{"compound": "Ga2Al2TeSe5", "space_group": "P1", "method": "r2SCAN", "effective mass of electrons [m₀]": 0.31}
{"compound": "Ag2 F6 Pt1", "space_group": "R-3, No. 148", "method": "HSE06", "remark": "doubtful: it relaxed to a cell whose proportions differ from the given one's by over 8%", "effective mass of electrons [m₀]": 0.59}
{"compound": "Bi1 Cr1 O3", "space_group": "R-3c, No. 167", "method": "SCAN+rVV10", "remark": "not the ground state", "effective mass of electrons [m₀]": 0.48}
{"compound": "Br2 I4 Li5 Na1", "space_group": "Cmmm, No. 65", "method": "PBEsol", "effective mass of electrons [m₀]": 0.31}
{"compound": "Be2 Cd3 S1 Se4", "space_group": "R3m, No. 160", "method": "PBEsol", "effective mass of electrons [m₀]": 0.13}
{"compound": "Ge1 Lu2 Mg1 O6", "space_group": "R3, No. 146", "method": "r2SCAN+D3(BJ)-ATM", "effective mass of electrons [m₀]": 0.43}
{"compound": "Lu1 O5 S1 Sb1 Zn2", "space_group": "P1, No. 1", "method": "r2SCAN", "effective mass of electrons [m₀]": 0.28}
{"compound": "AsFCl2", "space_group": "Cm", "method": "LDA", "remark": "doubtful: it relaxed to a cell whose proportions differ from the given one's by over 8%", "effective mass of electrons [m₀]": 0.73}
{"compound": "Al1 Au1 Se4 Si1", "space_group": "I-4, No. 82", "method": "r2SCAN", "effective mass of electrons [m₀]": 0.19}
{"compound": "Cd2 Cl2 P1", "space_group": "C2/m, No. 12", "method": "r2SCAN", "effective mass of electrons [m₀]": 0.37}
{"compound": "ordered SnPbS0.5TeSe0.5", "space_group": "Pm, No. 6", "method": "LDA", "remark": "doubtful", "effective mass of electrons [m₀]": 0.20}
{"compound": "As1 Ca2 H1", "space_group": "P-3m1, No. 164", "method": "LAK", "effective mass of electrons [m₀]": 0.69}
{"compound": "Ca1 O6 Si1 Te1", "space_group": "P-6c2, No. 188", "method": "mBEEF", "effective mass of electrons [m₀]": 0.61}
{"compound": "Mg1 Se6 Zn5", "space_group": "Pmm2, No. 25", "method": "PBEsol", "effective mass of electrons [m₀]": 0.11}
{"compound": "Ag2 Be1 Br3 I1", "space_group": "Cm, No. 8", "method": "PBEsol", "effective mass of electrons [m₀]": 0.27}
{"compound": "CaMg2S3", "space_group": "P-3m1", "method": "PBEsol", "effective mass of electrons [m₀]": 0.47}